Calculated properties

Formula; Space group; Case; Method; Remark; Result
MgYAgAu intermetallic; I4/mmm; -; HSEsol; -; "density of states within about 0.4 eV of the Fermi level 0.435 states/eV per atom; highest zone-centre vibration of the computed cell 226.0 cm⁻¹; energy of mixing from MgYAu2 and MgYAg2 in the P4/mmm structure -12.07 meV/atom"
Br6InNa2Sb; R3; -; GW (G0W0@r²SCAN); -; theoretical band gap 3.33 eV
Ga5AlSb4As2; P3m1; -; hybrid DFT (HSE06); -; bulk modulus 55 GPa
NiCo2Si2; P3m1; -; hybrid DFT (HSE06); without LO-TO splitting; highest zone-center phonon 483 cm⁻¹
BaCa4Cd; P4/mmm; +3% biaxial strain in the (001) plane, other dimensions held; DFT (r2SCAN); without LO-TO splitting; highest zone-center phonon 164 cm⁻¹
In3AlS6; Cm; -; r²SCAN+D3(BJ); -; theoretical smallest direct gap 1.297 eV
PdPtGe (palladium platinum germanide); F-43m; -; DFT (PBEsol); -; lowest optical phonon at the zone centre (negative if imaginary) 157.9 cm⁻¹
MgAg2SnTe4 (magnesium silver tin telluride); I-4; [100] axis strained uniaxially by +2.4%; WC; doubtful: the gap is so narrow that the bands may be crossed or inverted; theoretical smallest direct gap 0.125 eV
S2SeY2; Immm; -; DFT (r2SCAN); -; formation energy -2.36 eV per atom
ordered Cd0.5Zn0.5Te; Pmc21; +4.5% [100]/[001] shear strain; DFT (PBEsol); doubtful; static dielectric constant 11.4
ordered ZnSn0.5Si0.5P2; I-4; -; DFT (r2SCAN); -; theoretical band gap 1.46 eV
1T-tantalum disulfide; -; -; rev-vdW-DF2; -; "density of states within about 0.2 eV of the Fermi level 0.498 states/eV per atom; mean Fermi velocity 5.285 10⁵ m/s"